Calculated properties

Task: estimate the transition-state theory on HSE06-D3(BJ)//r2SCAN+rVV10 result for the reaction O-H* + Hf(NMe2)4 → O-Hf(NMe2)3* + HNMe2 (Hf(NMe2)4 = tetrakis(dimethylamido)hafnium) at a full inhibitor layer of aniline (bound by aniline + OH* → C6H6N* + H2O; 2.3 per nm²) on monoclinic ZrO2(-111), hydroxylated (4.5 bridging OH per nm²) (1.33 nm² periodic slab, gas held at 10 Pa) (remark: not checked against measurements; from a constrained structure, not a true saddle; the top may be a constrained point on the way into the layer; with estimated vibrations).
Answer: Arrhenius Ea of the reaction from the adsorbed state at 250 °C 0.38 eV, log10 of the first-order rate constant for reaction of the adsorbed species, in s⁻¹, at 250 °C 8.4, log10 of the reverse rate constant in s⁻¹ at 250 °C 9.2 and decadic logarithm of the reaction probability per incident molecule at 250 °C -0.9

Q: What does transition-state theory on rev-vdW-DF2//r2SCAN+rVV10 give for the reaction HfCp(NMe2)3 → C11H22HfN3* + H* (by C-H scission; HfCp(NMe2)3 = (cyclopentadienyl)tris(dimethylamido)hafnium) at a full inhibitor layer of butylamine (bound by BuNH2 → C4H10N* + ½ H2; 6.1 per nm²), less one molecule per cell, on bare W(110) slab (1.48 nm² periodic slab, gas held at 10 Pa) (remark: not checked against measurements; from a constrained structure, not a true saddle; the inhibitors move aside, over an unknown barrier; with estimated vibrations)?
A: The Arrhenius Ea of the reaction from the adsorbed state at 250 °C is 5.67 eV, the log10 of the first-order rate constant for reaction of the adsorbed species, in s⁻¹, at 250 °C is -46.4 and the decadic logarithm of the reaction probability per incident molecule at 250 °C is -60.6.

Q: What does transition-state theory on ωB97M-V//r2SCAN+rVV10 give for the reaction O-H* + Ru(EtCp)2 → O-Ru(EtCp)* + EtCpH (Ru(EtCp)2 = bis(ethylcyclopentadienyl)ruthenium) on amorphous Ta2O5 with 4.7×10¹⁴ OH/cm² (1.27 nm² periodic slab, gas held at 10 Pa) (remark: r2SCAN+rVV10 missed its lab check on sticking probabilities; one patch of a glass that a learned potential made; the slab has a lower form)?
A: The Arrhenius Ea of the reaction from the adsorbed state at 250 °C is 1.70 eV, the log10 of the first-order rate constant for reaction of the adsorbed species, in s⁻¹, at 250 °C is -4.8, the log10 of the reverse rate constant in s⁻¹ at 250 °C is 11.1 and the decadic logarithm of the reaction probability per incident molecule at 250 °C is -9.6.

Q: What does transition-state theory on optB88-vdW//r2SCAN+rVV10 give for the reaction HfCl4 → HfCl3* + Cl* at a full inhibitor layer of acetylacetone (enol) (bound by Hacac → C5H7O2* + ½ H2; 2.4 per nm²), less one molecule per cell, on bare Pt(111) slab (1.67 nm² periodic slab, gas held at 10 Pa) (remark: not checked against measurements; from a constrained structure, not a true saddle; with estimated vibrations)?
A: The Arrhenius Ea of the reaction from the adsorbed state at 250 °C is 0.33 eV, the log10 of the first-order rate constant for reaction of the adsorbed species, in s⁻¹, at 250 °C is 10.0, the log10 of the reverse rate constant in s⁻¹ at 250 °C is 12.9 and the log10 of the one-way (forward) rate per site in s⁻¹ at 250 °C, with no reverse reaction is 4.1.

Task: estimate the transition-state theory on rev-vdW-DF2//r2SCAN+rVV10 result for the reaction Et2S → C4H9S* + H* (by C-H scission; Et2S = diethyl sulfide) on bare Ru(0001) slab (1.01 nm² periodic slab, gas held at 10 Pa) (remark: this method missed its lab check on sticking probabilities).
Answer: Arrhenius Ea of the reaction from the adsorbed state at 250 °C 0.40 eV, log10 of the first-order rate constant for reaction of the adsorbed species, in s⁻¹, at 250 °C 9.1, log10 of the reverse rate constant in s⁻¹ at 250 °C 5.4 and decadic logarithm of the reaction probability per incident molecule at 250 °C 0.0

Task: estimate the transition-state theory on rev-vdW-DF2//r2SCAN+rVV10 result for the reaction O-H* + HfCl4 → O-HfCl3* + HCl on methylated amorphous SiO2 (a model of SiOCH), with 2.8 Si-CH3 and 1.4 OH per nm² (1.45 nm² cell, gas at 10 Pa) (remark: this method missed its lab check on sticking probabilities; one patch of a glass that a learned potential made; the slab may have a lower form).
Answer: Arrhenius Ea of the reaction from the adsorbed state at 250 °C 0.46 eV, log10 of the first-order rate constant for reaction of the adsorbed species, in s⁻¹, at 250 °C 8.0, log10 of the reverse rate constant in s⁻¹ at 250 °C 9.3 and decadic logarithm of the reaction probability per incident molecule at 250 °C -2.0

Q: What does transition-state theory on ωB97M-V//r2SCAN+rVV10 give for the reaction [C4H10O3Si]H* + Hf(NMe2)4 → [C4H10O3Si]Hf(NMe2)3* + HNMe2 (Hf(NMe2)4 = tetrakis(dimethylamido)hafnium) at a full inhibitor layer of butyltrihydroxysilane (bound by Si(nBu)(OH)3 + NH2* → SiC4H11O3* + NH3; 3.4 per nm²) on a-Si3N4 surface bearing 4.3 NH2 groups and 4.3 NH groups per nm² (1.16 nm² periodic slab, gas held at 10 Pa) (remark: not checked against measurements; its edge-sharing tetrahedra may be unusually reactive; one patch of a glass that a learned potential made; the slab has a lower form; with estimated vibrations)?
A: The Arrhenius Ea of the reaction from the adsorbed state at 250 °C is 0.49 eV, the log10 of the first-order rate constant for reaction of the adsorbed species, in s⁻¹, at 250 °C is 3.7, the log10 of the reverse rate constant in s⁻¹ at 250 °C is 1.4 and the decadic logarithm of the reaction probability per incident molecule at 250 °C is -7.6.

Q: What does transition-state theory on HSE06-D3(BJ)//r2SCAN+rVV10 give for the reaction O-H* + InCp → O-In* + CpH (InCp = (cyclopentadienyl)indium) on amorphous Al2O3 with 7.2 OH per nm² (1.11 nm² cell, gas at 10 Pa) (remark: r2SCAN+rVV10 missed its lab check on sticking probabilities; one patch of a glass that a learned potential made; the adsorbed molecule has a nearly broken bond; the slab has a lower form)?
A: The Arrhenius Ea of the reaction from the adsorbed state at 250 °C is 0.72 eV and the log10 of the first-order rate constant for reaction of the adsorbed species, in s⁻¹, at 250 °C is 6.2.

Q: What does transition-state theory on r2SCAN+rVV10 give for the reaction O-H* + Ru(tmm)(CO)3 → O-Ru(CO)3(tmm·H)* (Ru(tmm)(CO)3 = tricarbonyl(trimethylenemethane)ruthenium) at a full inhibitor layer of butylphosphonic acid (bound by BuPO3H2 + OH* → PC4H10O3* + H2O; 3.3 per nm²), less one molecule per cell, on amorphous HfO2 with 6.7×10¹⁴ OH/cm² (1.19 nm² periodic slab, gas held at 10 Pa) (remark: not checked against measurements; from a constrained structure, not a true saddle; one patch of a glass that a learned potential made; the true top may be higher; with estimated vibrations)?
A: The Arrhenius Ea of the reaction from the adsorbed state at 250 °C is 1.25 eV, the log10 of the attempt frequency for reaction from the adsorbed state in s⁻¹ at 250 °C is 11.9, the log10 of the first-order rate constant for reaction of the adsorbed species, in s⁻¹, at 250 °C is -0.1 and the log10 of the one-way (forward) rate per site in s⁻¹ at 250 °C, with no reverse reaction is -6.1.

Task: estimate the transition-state theory on optB88-vdW//r2SCAN+rVV10 result for the reaction GaMe3 → C3H8Ga* + H* (by C-H scission; GaMe3 = trimethylgallium) on bare Mo(110) slab (1.12 nm² periodic slab, gas held at 10 Pa) (remark: r2SCAN+rVV10 missed its lab check on sticking probabilities; a lower, reacted state exists; with estimated vibrations).
Answer: Arrhenius Ea of the reaction from the adsorbed state at 250 °C 0.50 eV, log10 of the first-order rate constant for reaction of the adsorbed species, in s⁻¹, at 250 °C 9.2, log10 of the reverse rate constant in s⁻¹ at 250 °C 4.3 and decadic logarithm of the reaction probability per incident molecule at 250 °C 0.0

Q: What does transition-state theory on HSE06-D3(BJ)//r2SCAN+rVV10 give for the reaction NH2* + aniline → NHPh* + NH3 on amorphous Si2N2O slab bearing NH2 (1.7 nm⁻²), OH (3.4 nm⁻²) and NH (3.4 nm⁻²) (1.18 nm² periodic slab, gas held at 10 Pa) (remark: r2SCAN+rVV10 missed its lab check on sticking probabilities; a lower path may exist; its edge-sharing tetrahedra may be unusually reactive; one patch of a glass that a learned potential made; the slab has a lower form)?
A: The Arrhenius Ea of the reaction from the adsorbed state at 250 °C is 1.56 eV, the log10 of the first-order rate constant for reaction of the adsorbed species, in s⁻¹, at 250 °C is -3.7, the log10 of the reverse rate constant in s⁻¹ at 250 °C is -2.2 and the decadic logarithm of the reaction probability per incident molecule at 250 °C is -13.2.

Q: What does transition-state theory on r2SCAN+rVV10 give for the reaction Ru(cymene)(chd) → Ru(cymene)* + chd (Ru(cymene)(chd) = (1,3-cyclohexadiene)(p-cymene)ruthenium) on Si(100)-(2×1):H with one H per dimer atom (1.18 nm² periodic slab, gas held at 10 Pa) (remark: this method missed its lab check on sticking probabilities; a lower path may exist; crowded by its periodic images)?
A: The Arrhenius Ea of the reaction from the adsorbed state at 250 °C is 1.46 eV, the log10 of the attempt frequency for reaction from the adsorbed state in s⁻¹ at 250 °C is 13.0, the log10 of the first-order rate constant for reaction of the adsorbed species, in s⁻¹, at 250 °C is -1.0 and the decadic logarithm of the reaction probability per incident molecule at 250 °C is -13.1.

Q: What does transition-state theory on r2SCAN+rVV10 give for the reaction [C8H17S]* + HfCl4 → Cl* + [C8H17S]HfCl3 at a full inhibitor layer of 1-octanethiol (bound by OctSH → C8H17S* + ½ H2; 6.1 per nm²), less one molecule per cell, on bare Cu(111) slab (1.48 nm² periodic slab, gas held at 10 Pa) (remark: not checked against measurements; from a constrained structure, not a true saddle; the products lie above the transition state; the top may be a constrained point on the way into the layer; with estimated vibrations)?
A: The Arrhenius Ea of the reaction from the adsorbed state at 250 °C is 1.29 eV, the log10 of the attempt frequency for reaction from the adsorbed state in s⁻¹ at 250 °C is 12.1, the log10 of the first-order rate constant for reaction of the adsorbed species, in s⁻¹, at 250 °C is -0.4 and the decadic logarithm of the reaction probability per incident molecule at 250 °C is -13.4.

Task: estimate the transition-state theory on r2SCAN+rVV10 result for the reaction NH2* + aniline → NHPh* + NH3 on AlN(0001) slab in which three of every four top aluminum atoms carry NH2 and the fourth carries NH3 (1.00 nm² periodic slab, gas held at 10 Pa) (remark: this method missed its lab check on sticking probabilities; a higher saddle may lie on the way; the polar slab has an unscreened field; the saddle may be that of another motion).
Answer: Arrhenius Ea of the reaction from the adsorbed state at 250 °C 1.91 eV, log10 of the attempt frequency for reaction from the adsorbed state in s⁻¹ at 250 °C 12.0, log10 of the first-order rate constant for reaction of the adsorbed species, in s⁻¹, at 250 °C -6.4, log10 of the reverse rate constant in s⁻¹ at 250 °C 2.7 and decadic logarithm of the reaction probability per incident molecule at 250 °C -17.8

Task: estimate the transition-state theory on optB88-vdW//r2SCAN+rVV10 result for the reaction O-H* + SiMe3(NMe2) → O-SiMe3* + HNMe2 (SiMe3(NMe2) = (dimethylamino)trimethylsilane) on hydroxylated rutile SnO2(110), with 4.7 terminal OH and 4.7 bridging OH per nm² (1.29 nm² periodic slab, gas held at 10 Pa) (remark: r2SCAN+rVV10 missed its lab check on sticking probabilities; a lower path may exist; a lower, reacted state exists; sensitive to the slab's thickness).
Answer: Arrhenius Ea of the reaction from the adsorbed state at 250 °C 0.80 eV, log10 of the first-order rate constant for reaction of the adsorbed species, in s⁻¹, at 250 °C 3.6, log10 of the reverse rate constant in s⁻¹ at 250 °C 2.5 and decadic logarithm of the reaction probability per incident molecule at 250 °C -6.2

Task: estimate the transition-state theory on ωB97M-V//r2SCAN+rVV10 result for the reaction O-H* + HfCl4 → O-HfCl3* + HCl at a full inhibitor layer of (dimethylamino)trimethylsilane (bound by SiMe3(NMe2) + H* → SiC3H9* + C2H7N; 3.4 per nm²) on amorphous InGaZnO4 with 6.9×10¹⁴ OH/cm² (1.16 nm² periodic slab, gas held at 10 Pa) (remark: not checked against measurements; from a constrained structure, not a true saddle; one patch of a glass that a learned potential made; the slab has a lower form; the true top may be higher; with estimated vibrations).
Answer: Arrhenius Ea of the reaction from the adsorbed state at 250 °C 1.51 eV, log10 of the first-order rate constant for reaction of the adsorbed species, in s⁻¹, at 250 °C -4.0 and decadic logarithm of the reaction probability per incident molecule at 250 °C -17.4